First-principles data

With optB88-vdW//rev-vdW-DF2, we obtain for Si2H6 adsorbed on Mo(321) already carrying 10.8 F adatoms per square nanometre (1.11 nm² cell) (remark: the same calculation in rev-vdW-DF2 missed its lab check on clean surfaces; an adsorbate has partly split; an adsorbed state may be short-lived; it may split as it lands) an adsorption energy (negative if bound) of -0.98 eV and a change in adsorption energy from the clean surface (positive if weaker) of 1.55 eV.

Calculations on an O atom (bonded to 2 In and 2 Zn; 3.00 Å from the defect) at interstitial H (charge -1; as H on metal; nearest metals Zn at 1.7 Å, Zn at 1.8 Å, Zn at 2.9 Å, Zn at 2.9 Å and In at 3.1 Å) in amorphous In-Ga-Zn oxide (In:Ga:Zn = 5:1:6) with HSE06 on r²SCAN geometries (remark: such values missed their lab check; a learned potential made the glass; usually not the lowest form at this charge; the sign means little, as η is near 1) yield a quadrupole coupling C_Q of ¹⁷O of 2.86 MHz.

With RPBE on r²SCAN geometries, we obtain for Re migration by the interstitial mechanism in Mo2N (space group I41/amd) (remark: not checked against measurements; the host's order may not be its lowest; the perfect host can distort, which makes this less sure; a lower, disordered structure isn't counted) a migration barrier (in all three dimensions) of 0.60 eV and a solution energy at the highest saddle (against bulk Re) of 6.97 eV.

With G0W0 from r²SCAN + r²SCAN+rVV10 relaxation energies, we obtain for Re_Ga in zinc-blende gallium antimonide (remark: an unsure finite-size correction; spin-orbit coupling matters here, and is left out; less sure for a partly filled d or f shell; a charge may not be stable; not converged with the cell's size; not checked against measurements) a transition level above valence band (0/-1) of 0.94 eV.

With HSE06 on r²SCAN geometries, we obtain for a Ga atom (bonded to 4 O at 1.83 to 1.89 Å) in amorphous Ga-Zn-O with Ga:Zn = 1:1 (defect-free, quenched sample 5) (remark: such values missed their lab check; a learned potential made the glass) a quadrupole coupling C_Q of ⁷¹Ga of 23.9 MHz.

With PBEsol ΔSCF on HSE06 geometries, we obtain for a Si atom (bonded to 1 F at 1.57 Å and 3 O at 1.61 to 1.67 Å; bonded to the added F; 1.4 Å into the amorphous SiO2 from the interface) at an O vacancy with added 2 F (charge 0; 0.1 Å into the amorphous SiO2 from the interface) in a stack of monoclinic-phase (001) HfO2 on top of a-SiO2 (remark: atoms' shifts narrowly missed their lab check; one small model of the interface; atoms move off their sites; the frozen core made Si's shifts 12% too large in test molecules) a core-level Si 2p binding-energy shift (relative to the mean line inside the amorphous SiO2 without the defect) of 0.25 eV, an initial-state part of the Si 2p shift (relative to the mean line inside the amorphous SiO2 without the defect) of 0.51 eV and a final-state (screening) part of the Si 2p shift (relative to the mean line inside the amorphous SiO2 without the defect) of -0.26 eV.

Calculations on the gas-phase dissociation YCp2Br → YCpBr + Cp with ωB97M-V//ωB97X-D3(BJ) (remark: not checked against measurements) yield a bond dissociation energy at 0 K of 4.60 eV.

With B3LYP-D4/C-PCM, we obtain for the second transition state in the aqueous oxidation of the Si-Si bond of SiF-Si at a corner of a ten-atom cage cut from silicon and capped with H, as on a (111) face (a cluster model of silicon) by peracetic acid with HF (3 further explicit waters, etchant at 1 mol/L, its parts already together, multistep oxidation; at this point: Si-O forms, Si-Si breaks, O-O breaks and 2 H transfers) a Si-Si distance (bond to the leaving group) of 2.440 Å and a magnitude of the imaginary frequency of 324 cm-1.

Calculations on the gas-phase dissociative electron attachment e⁻ + Sc(OEt)3 → Sc(OEt)2 + OEt⁻ with ωB97M-V//ωB97X-D3(BJ) (remark: not checked against measurements) yield a thermochemical threshold energy at 0 K of 3.27 eV.

Calculations on the reaction Si-OH + CH3OH → Si-OCH3 + H2O of one molecule with one Si-OH bond in amorphous SiO2 (OH/Si = 1/6, modeled as Si36O75H6) (at one 1.61 Å bond picked for a low transition state, with the attacked Si bonded to 4 O, and the leaving O to 1 H and 1 Si at an angle of 120° to the bond) with transition-state theory on r²SCAN+rVV10 (remark: not checked against measurements; the glass is a bond-switching model; no tunnelling or back reaction) yield a log10 of the prefactor in s⁻¹ (including the zero-point term, 900 °C) of 13.4.

Calculations on the reaction Rh(C2H4)2Cp(g) + 5/2 N2H4(g) → Rh(s) + 2 C2H4(g) + 5 HCN(g) + 5 H2(g) with rev-vdW-DF2 (remark: this method missed its lab check, putting depositions too far uphill) yield an electronic reaction energy of 5.62 eV, a reaction free energy with each gas at 1 bar (200 °C) of -1.73 eV, a reaction free energy with each gas at 1 bar (300 °C) of -2.95 eV and a reaction free energy with each gas at 1 bar (400 °C) of -4.18 eV.

With HSE06 ΔSCF on r²SCAN+rVV10 geometries, we obtain for a Cl atom (in Cl5Si2; bonded to Si; Cl-Si 2.04 Å; one of 2 alike) of the adsorbed product of the step O-H* + Si2Cl6 → O-Si(SiCl3)Cl2* + HCl (SiCl3 = trichlorosilyl) on hydroxyl-covered monoclinic HfO2(001) with a bridging OH density of 7.6 × 10¹⁴ cm⁻² (coverage 0.95 per nm²) (remark: not checked against measurements; the product may have lower forms) a core-level Cl 2p3/2 binding-energy shift (relative to Cl bonded to Si in gaseous Si2Cl6) of -1.87 eV.

With LAK on r²SCAN geometries, we obtain for an O atom (bonded to 3 In and 1 Zn; 3.33 Å from the defect) at an O vacancy holding one H (charge +1; as H on metal; the missing O was bonded to 1 Ga and 2 Zn; nearest metals Ga at 1.8 Å, Zn at 1.9 Å, Zn at 2.1 Å, Zn at 2.9 Å and Ga at 3.3 Å) in amorphous phase of In-Ga-Zn-O with 2:1:3 cation stoichiometry (remark: such values missed their lab check; a learned potential made the glass) a quadrupole coupling C_Q of ¹⁷O of 3.09 MHz.

Calculations on solid Al2(CH2SiMe3)4(OSiMe3)2 (CH2SiMe3 has SMILES C[Si](C)(C)[CH2-]) (molecular crystal, space group P-1, 2 formula units per primitive cell, hypothetical packing copied from the In analogue) with rev-vdW-DF2 yield a density of 1.044 g/cm³.

Calculations on Ti substituting for Ru at the Σ9 (221)[1-10] symmetric tilt grain boundary in CsCl-type RuAl (3.75 solute atoms per nm²) with PBEsol + Landauer transport (remark: the same calculation in r2SCAN missed its lab check on pure metals' clean boundaries; may not be converged) yield a specific resistance added to the clean boundary's of 0.529 fΩ m², a specific resistance of 1.35 fΩ m², a mean electron reflection probability of 65.0 % and a Landauer conductance per area of 0.4823 ×10¹⁵ S/m².

With r²SCAN+rVV10, we obtain for initially bare Au(100), after adsorbing 0.7 I per nm² (1.34 nm² cell) (remark: this method missed its lab check on level shifts) a work function of 5.16 eV and a change in work function from the unmodified surface of 0.04 eV.

With RPBE//rev-vdW-DF2, we obtain for *SiI2 → *SiI + *I on the Co/Si-terminated CoSi2(110) facet an energy of the transition state relative to the gas-phase reactant of -1.47 eV.

With r²SCAN with HSE06 band edges, we obtain for Ga_Al in indium aluminum phosphide InAl3P4 (space group P-43m, no. 215) (an ordered alloy, in the growth that favours it most, with chemical potentials relative to the elements of -1.05 eV for Ga and -1.49 eV for Al) (remark: not checked against measurements) a formation energy with Fermi level at valence band top (charge 0) of 0.04 eV and a formation energy with Fermi level in mid gap of 0.04 eV.

With r²SCAN, we obtain for an O atom (bonded to 1 In and 2 Ga at 1.87 to 2.14 Å) in amorphous In-Ga-O with In:Ga = 1:1 (defect-free, quenched sample 7) (remark: such values missed their lab check; a learned potential made the glass) a quadrupole coupling C_Q of ¹⁷O of 3.72 MHz and a field-gradient asymmetry η of 0.87.

With ωB97X-D3(BJ), we obtain for gaseous ScH(tBu)2⁺ (doublet, cation of: bis(tert-butyl)hydridoscandium) a Hirshfeld charge on the Sc atom of 0.52 e, a Hirshfeld charge on the lone H on the central Sc of -0.22 e, a least positive Hirshfeld charge on one tert-butyl ligand of 0.14 e, a most positive Hirshfeld charge on one tert-butyl ligand of 0.56 e, a Hirshfeld spin population on the Sc atom of 0.12 and a Hirshfeld spin population on the lone H on the central Sc of 0.00.

With rev-vdW-DF2, we obtain for the band of the C-C stretch of CH bonded to two C and Ru (mixed with the bend of CH bonded to two C and Ru; skeletal bend at Ru bonded to two C and 9 Ru; the 4th highest in wavenumber of 4 such; one mode per cell) at the reacting site after the step RuCp2 → Ru(C5H5)* + C5H5* on Ru(0001) covered by a quarter monolayer of hcp-hollow O in a (2×2) structure (1.0 nm² cell) (remark: not checked against measurements; another conformer than in r2SCAN+rVV10; the product may have lower forms) an infrared intensity (per cell, field normal to the surface) of 0.2 km/mol.

Calculations on N_O in cubic scandia (space group Ia-3, no. 206) (charge +2, C1 symmetry) with r²SCAN yield a bond length N-O (at the defect) of 1.381 Å and a net spin moment of 1 μB.

Calculations on cleavage of the Si-C bond in SiF3-CF3 by aqueous HF, a cluster model for as-deposited and plasma-treated low-k dielectrics (3 further explicit waters, etchant at 1 mol/L, associative path) with ωB97M-V/SMD//B3LYP-D4 (remark: this method missed its lab check) yield a gas-phase electronic part of the Gibbs energy barrier at 25 °C of 103.1 kJ/mol, a continuum solvation part of the Gibbs energy barrier at 25 °C of 22.0 kJ/mol, a zero-point part of the Gibbs energy barrier at 25 °C of -6.8 kJ/mol, a thermal enthalpy part of the Gibbs energy barrier at 25 °C of 2.6 kJ/mol and an entropic (-TΔS) part of the Gibbs energy barrier at 25 °C of -6.9 kJ/mol.

Calculations on an O atom (bonded to 3 In and 1 Ga at 1.89 to 2.48 Å) in amorphous phase of In-Ga-Zn-O with 2:1:1 cation stoichiometry (defect-free, quenched sample 8) with HSE06 on r²SCAN geometries (remark: such values missed their lab check; a learned potential made the glass) yield a quadrupole coupling C_Q of ¹⁷O of -3.81 MHz.

Calculations on an O atom (bonded to 3 Hf at 2.06 to 2.08 Å; 2.5 Å from the defect's centre; 3.5 Å into the monoclinic HfO2(010) from the electrode's outer plane) at an O vacancy (4.0 Å into the monoclinic HfO2(010) from the electrode's outer plane) in a stack of m-HfO2(010) clad between Mo(110) electrode layers with r²SCAN (remark: one small model of the interface) yield a Bader charge of O (ground state) of -1.36 e and a gain of electrons on the atom with a core hole (in the bands within about 1 eV of the Fermi level) of 0.00.

With RPBE on r²SCAN+rVV10 geometries, we obtain for a zero-bias junction of FE ZrO2(001) (Pca2_1) with Ti-terminated TiN(111) on both sides (8 cation planes thick, rock-salt TiN strained to fit the film, abrupt single-domain model, polarization counted from cubic fluorite, with 1/2 O removed and 1/2 N added for each outermost cation at its top interface, polarized toward the top interface) (remark: not checked against measurements; includes any change in the interface's reconstruction) an energy change from the stoichiometric interface (relative to O2 and N2 at 0 K, uncorrected) of 1.67 eV per O replaced.

Calculations on CH on the Al-terminated CuAl2(001) slab (θ phase, initial N adatom density 5.5 per nm²) (1.46 nm² cell) with optB88-vdW//rev-vdW-DF2 (remark: the same calculation in rev-vdW-DF2 missed its lab check on clean surfaces; the surface itself rearranges) yield a formation energy (against CH4(g) and H2(g)) of 0.27 eV and a change in adsorption energy from the clean surface (positive if weaker) of -0.36 eV.

Calculations on the transition state of the gas-phase protolysis Pt(MeCp)(CH3)3 + CH3SH → Pt(CH3S)(MeCp)(CH3)2 + CH4 (singlet path) with ωB97X-D3(BJ) yield a H-C distance (forming bond) of 1.48 Å and a H-C Mayer bond order (forming bond) of 0.34.

Calculations on a wurtzite-phase Ga0.67Sc0.33N (0001) layer between two grounded Ti-terminated TiB2 (0001) contacts (8 cation planes thick, ordered alloy with zigzag chains of the rarer cation, AlB2-type TiB2 strained to fit the film, single domain, at the interface that the polarization points away from) with r²SCAN+rVV10 (remark: not checked against measurements; the electrode is strained by up to 5.3%; an interface reacted) yield an areal density of contacts from the film's Sc to the electrode's Ti of 10.6 per nm², a shortest length of contacts from the film's Sc to the electrode's Ti of 2.96 Å and a mean length of contacts from the film's Sc to the electrode's Ti of 2.98 Å.

With r²SCAN+rVV10, we obtain for Pd_i in As1 Ge1 Se1 (space group Pnna, no. 52) a Bader charge of the Pd atom (defect charge +2) of 0.08 e, a Bader charge of the Pd atom (defect charge +1) of 0.04 e and a Bader charge of the Pd atom (defect charge 0) of -0.10 e.

With HSE06-D3(BJ)//r²SCAN+rVV10, we obtain for the reaction F* + H* → HF(g) (recombinative desorption) at neighbouring atoms of two dimers in one row (Ge-F and Ge-H) on otherwise adsorbate-free Ge(001)-(2×1) (2.56 nm² cell) (remark: r2SCAN+rVV10 missed its lab check on barriers) an activation barrier of 1.73 eV and a reverse barrier (from the adsorbed products) of 0.62 eV.

With HSE, we obtain for tetragonal P42/nmc Hf0.5Zr0.5O2 with Sr and Ta substituting 6.25% and 12.5% of the cations, respectively (stress-free, one quasi-random Hf13Zr13Ta4Sr2O64 cell) (remark: the same calculation in r2SCAN+rVV10 missed its lab check; the tetragonal cell is distorted, and is tetragonal only on average) a mean static permittivity (at fixed strain) of 31.1, a lowest principal static permittivity (at fixed strain) of 25.9, a middle principal static permittivity (at fixed strain) of 30.9 and a highest principal static permittivity (at fixed strain) of 36.6.